Simulation summary

## near-interface O vacancy at Al2O3 on cation-terminated In0.5Ga0.5As(001), 0.1 Å into the In0.5Ga0.5As from interface 1, the upper cation-terminated (001) face of In0.5Ga0.5As against Al2O3
HISS results
remark: one site in one model; one charge is only metastable; the same calculation in HSE06 missed its lab check
defect transition level (+2/0) above EV of In0.5Ga0.5As: -0.13 eV
defect transition level (+1/0) above EV of In0.5Ga0.5As: -0.27 eV
defect transition level (0/-1) above EV of In0.5Ga0.5As: 3.20 eV
defect transition level (0/-2) above EV of In0.5Ga0.5As: 2.33 eV
defect transition level (-1/-2) above EV of In0.5Ga0.5As: 1.46 eV

## V_Ga close to the coherent In0.5Ga0.5As/InP(001) heterointerface, In0.5Ga0.5As strained to InP, 2.3 Å into the In0.5Ga0.5As from interface 1, at a site bonded to 4 As
HISS results
remark: one site in one model; the defect moves or rebonds away from this site; not converged with the cell's size; the same calculation in HSE06 missed its lab check
defect transition level (+3/+1) above EV of In0.5Ga0.5As: 0.04 eV
defect transition level (+1/-2) above EV of In0.5Ga0.5As: 0.66 eV